Computed values

Q: What does HISS give for tetragonal CaWO4 (strained +3.38% in shear between [110] and [001])?
A: The theoretical smallest valence-to-conduction band gap at the same k-point is 6.702 eV, the ΔE vs. the undeformed cell is 1.532 meV atom⁻¹ and the shear stress τ is 1.123 GPa.

Task: estimate the HISS result for K4Na2PSb (space group P-6m2).
Answer: me* 0.18 m_e

Q: What does HSE06 give for Zn2SnSe4 (space group I-42m, tetragonal)?
A: The theoretical energy band gap is 2.1 eV.

Task: estimate the N12 result for Hg8S6SeTe (space group R3m) (on the lattice of Cd8S6SeTe).
Answer: theoretical energy band gap 0.0 eV

Q: What does HSE06 give for Y2Pt2Sn (space group Immm, orthorhombic)?
A: The cell volume per atom is 22 Å³ per atom.

Q: What does RPA@r²SCAN give for half-Heusler HfRhAs (space group F-43m)?
A: The ΔEf is -1.0 eV/atom.

Q: What does PBEsol give for Ga6N2P3As (space group P3m1) (remark: without LO-TO splitting)?
A: The ω_max(Γ) is 600 1/cm.

Task: estimate the optB88-vdW result for Lu5N4 (space group R-3m, rhombohedral) (remark: doubtful: it includes the strain energy of another functional's geometry).
Answer: ΔEf -1.9 eV/atom

Q: What does PBEsol give for Lu2CN2O2 (space group P6_3/mmc, hexagonal) (remark: doubtful: two programs disagree under PBEsol)?
A: The harmonic mean of the directional hole effective masses is 6.231 m_e.

Q: What does PBEsol+SOC give for MgHfAuZn (space group F-43m, cubic)?
A: The elastic stiffness c44 is 71.98 GPa, the ν (Hill average) is 0.324, the polycrystalline longitudinal sound velocity is 4.031 km/s, the speed of sound (shear waves, polycrystal) is 2.058 km/s and the θD from the mean sound velocity is 264.9 K.

Task: estimate the HSE06 result for Ga2AlNSb2 (space group P3m1, trigonal).
Answer: ΔEf 0.2 eV/atom

Q: What does r²SCAN give for GaAl4N5 (space group Immm) (+3% uniaxial strain along [010])?
A: The cell volume per atom is 9 Å³ per atom.

Task: estimate the CHGNet 0.3.0 (machine-learned potential) result for CoNiCuSn2 (space group P3m1, trigonal) (+1% isotropic strain within the (11-20) plane) (remark: without LO-TO splitting).
Answer: ω_max(Γ) 205 1/cm

Task: estimate the r²SCAN result for Ag2Cu5Al (space group I4/mmm, tetragonal) (in the unit cell of Ag2Zn5Al).
Answer: phonon-limited basal-plane resistivity at 300 K 8.179 μΩ-cm, ρc (phonon-limited, 300 K) 8.532 μΩ-cm, electron-phonon interaction constant lambda 0.376 and electronic MFP λe (T = 300 K) 12.51 nm

Q: What does HSE06 give for Cs2RbMg3H9 (space group R-3m, rhombohedral) (-1% uniaxial deformation along [11-20])?
A: The cell volume per atom is 16 Å³ per atom.

Q: What does HSE06 give for Fe5Ga (space group Cmmm, orthorhombic)?
A: The frequency of the lowest Γ-point optical mode (negative values denote imaginary frequencies) is 88.28 1/cm.

Q: What does LAK give for WNbSi2 (space group P4mm, tetragonal)?
A: The density of states within about 0.2 eV of the Fermi energy is 0.386 states/eV per atom and the Fermi-surface average of vF is 4.447 10⁵ m/s.

Q: What does HSE06 give for BaCa (space group Fd-3m, cubic) (in the unit cell of BaSr) (remark: doubtful)?
A: The Fermi-surface average of vF is 2.920 10⁵ m/s.

Q: What does MACE-MPA-0 (machine-learned potential) give for LaSc2N (space group R-3m, rhombohedral)?
A: The cell volume per atom is 20 Å³ per atom.

Q: What does PBEsol give for HfTiCu (space group I4mm, tetragonal) (+3% uniaxial deformation along [100])?
A: The frequency of the lowest Γ-point optical mode (negative values denote imaginary frequencies) is 137.1 1/cm.

Task: estimate the r²SCAN result for tetragonal perovskite SrRuO3 (space group I4/mcm, tetragonal) (+1% isotropic strain within the (110) plane).
Answer: frequency of the lowest Γ-point optical mode (negative values denote imaginary frequencies) -78.58 1/cm

Task: estimate the PBEsol result for RaCaBr4 (space group C2/m, monoclinic).
Answer: highest Γ-point phonon frequency of the simulation cell 170.5 1/cm

Task: estimate the r²SCAN result for Nb2GaC MAX phase (space group P6_3/mmc, hexagonal) (-1.5% isotropic strain within the (0001) plane).
Answer: density of states within about 0.2 eV of the Fermi energy 0.395 states/eV per atom, ΔE vs. the undeformed cell 5.751 meV atom⁻¹ and ⟨σ∥⟩ (tension positive) -4.476 GPa

Task: estimate the OFR2 result for Ir4Mg3In5 (space group P-43m, cubic).
Answer: density of states within about 0.4 eV of the Fermi energy 0.394 states/eV per atom

Q: What does M11-L give for LiYAuGa (space group F-43m, cubic) (remark: doubtful)?
A: The Fermi-surface average of vF is 5.581 10⁵ m/s.

Q: What does PET-OMAD-S (machine-learned potential) give for Mg2CuSi2 (space group P4/mbm, tetragonal)?
A: The elastic stiffness c44 is 15.94 GPa, the ν (Hill average) is 0.356, the polycrystalline longitudinal sound velocity is 5.709 km/s, the speed of sound (shear waves, polycrystal) is 2.696 km/s and the θD from the mean sound velocity is 356.6 K.

Task: estimate the HSE06 result for Cd3Sc3As3SeS2 (space group Cm, monoclinic).
Answer: theoretical energy band gap 2.3 eV

Q: What does HSEsol give for MoTa2NbC4 (space group P4/mmm, tetragonal)?
A: The theoretical energy band gap is 0.0 eV.

Q: What does GFN1-xTB (tight binding) give for AlB3As4 (space group R3m, rhombohedral) (external pressure of 8 GPa)?
A: The density of states within about 0.2 eV of the Fermi energy is 0.076 states/eV per atom.

Q: What does r²SCAN+D3(BJ)-ATM give for CsRb2MgBr5 (space group Immm)?
A: The low-frequency dielectric constant is 6.

Task: estimate the r²SCAN result for Ta2NbSb (space group P42/mmc).
Answer: phonon-limited basal-plane resistivity at 300 K 61.74 μΩ-cm, ρc (phonon-limited, 300 K) 55.99 μΩ-cm, electron-phonon interaction constant lambda 0.329 and electronic MFP λe (T = 300 K) 5.745 nm

Q: What does LDA give for BaW2Se6 (space group C2/m)?
A: The me* is 0.39 m_e.